Simulation summary

We ran hybrid DFT (HSE06) on FePt5 (P4/mmm) and found that its theoretical energy band gap is 0.00 eV. We ran DFT (PBEsol) on the In4GaAs3Sb2(11-20) surface (R3m) (8.7 Å slab) and found that its theoretical energy band gap is 0.76 eV. We ran hybrid DFT (HSE06) on the MgSc2N(11-20) surface (P63/mmc) (4.8 Å slab) and found that its theoretical energy band gap is 0.00 eV. When the GeO2(100) surface (Pnma) (7.2 Å slab) is calculated with GW (G0W0@r2SCAN), the theoretical energy band gap is 5.43 eV. Experimentally, bulk GeO2 (rutile, P42/mnm) has an optical gap of 5.35 eV (direct-allowed transition). When La5Ag4Al (P4/mmm) is calculated with HISS, the theoretical energy band gap is 0.00 eV. We ran HSE12+SOC on the Nb3VN4(11-20) surface (P3m1) (7.8 Å slab) and found that its theoretical energy band gap is 0.00 eV. When Hf2ZrSiC4 (P3m1) is calculated with hybrid DFT (HSE06), the theoretical energy band gap is 1.77 eV. When Ba3SrCu2As2O2 (Pm) is calculated with AM05, the theoretical energy band gap is 0.54 eV. We ran HISS on a film, in (101) orientation, of Pd2AgCu3 (≈8-Å-thick layer, film plane {310} in the underlying cubic frame, outermost Cu exchanged for Au) and found that its theoretical energy band gap is 0.00 eV. When a (100) film of YIr2P2 (about 8 Å thick (on the ordered crystal's own axes), with Co for the outermost Ir) is calculated with hybrid DFT (HSE06), the theoretical energy band gap is 0.00 eV. We ran hybrid DFT (HSE06) on the Rh3NiB2(100) surface (C2/m) (10.9 Å slab) and found that its theoretical energy band gap is 0.00 eV. We ran hybrid DFT (HSE06) on the YNbN2(100) surface (Pnma) (14.0 Å slab) and found that its theoretical energy band gap is 0.00 eV. When a film, in (10-10) orientation, of Li3YAs2 (ca. 11 Å thick, in the ordered crystal's own setting, outermost Li sites occupied by Na) is calculated with DFT (PBEsol) (remark: doubtful: the gap is so narrow that the bands may be crossed or inverted), the theoretical energy band gap is 0.06 eV. When an isolated sheet of Zr2VSe6 (R-3) (2 monolayers) is calculated with BEEF-vdW, the theoretical energy band gap is 0.00 eV. We ran rev-vdW-DF2 on Ag2Au2AsP3O8 (Pm) and found that its theoretical energy band gap is 0.00 eV. When CaMg2InO (P4/mmm) is calculated with DFT (PBEsol), the theoretical energy band gap is 0.00 eV.